Simulation summary

Task: estimate the ωB97M-V/C-PCM//B3LYP-D4 result for the reaction CH₃C(O)OOH + SiF(SiH₃)₃ → CH₃COOH + SiF(SiH₃)₂(OSiH₃) in aqueous solution (1 mol dm⁻³ in pure water, undissociated forms, no explicit solvent) (remark: checked against only a few measurements).
Answer: G(products) − G(reactants) at 25 °C -521.4 kJ/mol

Task: estimate the optB86b-vdW result for a 4-layer stack of BN in Ab Bc Ca Ab stacking (stacking written from the bottom layer up, anion sites capitalized) (remark: not checked against measurements).
Answer: in-plane lattice parameter a constrained to the monolayer value 2.510 Å, interlayer binding energy per unit area per interface 25.32 meV/Å², electrostatic potential offset between vacuum plateaus (top minus bottom) 430.7 mV and OOP 2D polarization (positive when pointing up) 3.813 pC/m

Task: estimate the ωB97M-V//ωB97X-D3(BJ) result for the gas-phase reaction AlCl(PH₃)⁻ → Al(PH₃)⁻ + Cl (remark: not checked against measurements).
Answer: fragmentation energy at 0 K 4.86 eV

Q: What does BEEF-vdW on rescaled rev-vdW-DF2 geometries give for Si at a subsurface interstitial site of the Al/Sc-terminated Al₃Sc(111) surface (1.1 Si/nm², most stable site at depth ≤ 2.15 Å) (remark: the same calculation in rev-vdW-DF2 missed its lab check on pure metals; metastable, as a structure with a displaced host atom lies lower)?
A: The absorption energy (Si taken from solid Si, negative if exothermic) is 0.63 eV and the E − E(Si on surface) is 0.93 eV.

Task: estimate the ωB97M-V//PBE0-D3(BJ) result for the gas-phase reaction Hf(NiPr2)(OMe)3 → Hf(NHiPr)(OMe)3 + propene (remark: not checked against measurements).
Answer: single-step barrier height in enthalpy at 298 K 281.1 kJ/mol, one-step Gibbs energy of the transition state relative to the reactants at 298 K and 1 bar 281 kJ/mol, one-step Gibbs energy of the transition state relative to the reactants at 500 K and 1 bar 282 kJ/mol and one-step Gibbs energy of the transition state relative to the reactants at 700 K and 1 bar 282 kJ/mol

Task: estimate the r2SCAN+rVV10 result for a 5-atom Mo cluster on monolayer 1T-HfS2 (unreacted with the surface) (remark: this method missed its lab check; rests on an intact structure that is metastable against reacting with the surface; the flat form isn't level).
Answer: energy of the heaped or upright form less the flat-lying form -0.07 eV

Q: What does scalar-relativistic CCSD(T) give for an isolated pair of neutral Mg and Br atoms (lowest electronic state found, head-on collision, by centre-of-mass energy) (remark: not checked against measurements)?
A: The classical turning point at 1 eV is 1.773 Å, the classical turning point at 3 eV is 1.684 Å, the classical turning point at 10 eV is 1.500 Å, the classical turning point at 30 eV is 1.250 Å, the classical turning point at 100 eV is 0.931 Å and the classical turning point at 1000 eV is 0.4749 Å.

Q: What does DFT (PBEsol) give for wurtzite Al0.67Sc0.33N with Ca on 2.08% of the cation sites and Si on 2.08% of the cation sites (stress-free, one quasi-random Al30Sc16SiCaN48 cell)?
A: The longitudinal sound velocity v_33^D is 8.46 km/s.

Q: What does r2SCAN+rVV10 give for Cl₂ adsorbed on the fluorinated α-Al₂O₃(0001) surface with a bridging F density of 15.3 nm⁻² (0.73 intact molecules per nm²)?
A: The slab deformation energy is 0.00 eV, the adsorbate distortion energy is 0.00 eV, the interaction energy of adsorbate and substrate frozen in their adsorbed geometries is -0.18 eV, the ΔE_c,nl on adsorption (nonlocal dispersion term) is -0.13 eV, the ΔZPVE upon adsorption is 0.01 eV and the highest harmonic vibrational frequency of the adsorbate is 553 1/cm.

Task: estimate the HSE06 hybrid DFT result for N replacing O next to F replacing O in IGZO in P2/m (Ga and Zn ordered in rows, charge +1, spin 1/2, on the O site with 2 Ga and 2 Zn at a mean 2.03 Å and the O site with 3 In and 1 Zn at a mean 2.12 Å, about Cs symmetry).
Answer: total fluorine spin population 0.01 electrons, total gallium spin population -0.01 electrons, total indium spin population 0.00 electrons, total nitrogen spin population 0.86 electrons, total oxygen spin population 0.13 electrons and total zinc spin population 0.02 electrons

Task: estimate the PBEsol + Boltzmann transport with a constant mean free path result for YPb3 in Pm-3m (r2SCAN structure) (remark: the same calculation in r2SCAN missed its lab check).
Answer: Hall carrier density at 295 K from the absolute value of the average Hall coefficient 2.36 ×10²² cm⁻³ and μ_Hall/ℓ (T = 295 K, MFP ℓ in nm) 2.58 cm²/Vs

Q: What does B2GP-PLYP-D3(BJ)//ωB97X-D3(BJ) give for gaseous W(NH2)2 (name: diamidotungsten) (remark: the singlet is spin-contaminated, so the true gap may differ much; a ground state's spin is unsure)?
A: The singlet–quintet electronic energy gap, E(singlet) − E(quintet) is 0.29 eV.

Q: What does HSE06 (partly with r2SCAN force constants) + T-matrix and Boltzmann transport give for Ta replacing Hf in monoclinic hafnium oxide in P2₁/c (direction-averaged, q = +1, n_def = 1e20 cm⁻³, carrier-phonon scattering not included) (remark: the same calculation in r2SCAN missed its lab check on dopants that give free carriers; the defect's scattering is probably a little low; the change in the bonds probably reaches beyond the atoms calculated; the host's anharmonic force constants fit less well than usual)?
A: The phononic thermal conductivity k_ph at 200 K is 20.9 W/(m·K), the phononic thermal conductivity k_ph at 400 K is 9.37 W/(m·K) and the phononic thermal conductivity k_ph at 600 K is 6.26 W/(m·K).

Task: estimate the RPBE//r2SCAN+rVV10 result for the etch step (*Si)GeCl3 + HCl(g) → *SiH + GeCl4(g) (HCl breaking the last Ge-Si back bond; once the site has reacted with 2 Cl2) on Si₀.₅Ge₀.₅(100)-(2×1) with one Cl per dimer atom (initial bond lengths at one Ge site: Ge–Cl 2.17, 2.17, 2.17 Å, Ge–Si 2.52 Å, cell area 1.22 nm²) (remark: r2SCAN+rVV10 missed its lab check on barriers; a barrierless path may exist; a higher saddle may lie on the way; includes the strain of a crowded layer; one random arrangement of the alloy; the saddle covers only a later part of the step; the saddle covers only part of the step).
Answer: reverse reaction barrier with the products still adsorbed 2.47 eV

Task: estimate the r2SCAN meta-GGA result for a Zn atom (bonded to 4 O; 2.49 Å from the defect) at an O vacancy holding two H (charge +2; as one H on metal and a hydroxyl; the missing O was bonded to 2 Ga and 1 Zn; nearest metals Ga at 1.9 Å, Ga at 2.0 Å, Zn at 2.9 Å, Ga at 3.3 Å and Ga at 3.3 Å) in amorphous In-Ga-Zn oxide (In:Ga:Zn = 1:3:2) (remark: not checked against measurements; a learned potential made the glass; without the cell's charged background, about 0.2 eV higher per unit of positive charge; with the core hole its sign may differ).
Answer: Zn 1s XPS binding energy shift (initial-state approximation) referenced to the mean of all Zn sites in the defect-free film 0.19 eV and initial-state Zn 1s core-level shift (CLS) from the same atom's binding energy in the pristine structure 0.63 eV

Task: estimate the PBE0-D3(BJ) result for gaseous W(nPr)Cl5.
Answer: central-atom-to-ligand W-C distance 2.174 Å, shortest W-Cl bond length (center to ligand) 2.270 Å, maximum W-Cl distance between the central atom and its ligands 2.372 Å, IAO atomic charge at the W center 1.30 e and Bader charge of the central W atom 2.39 e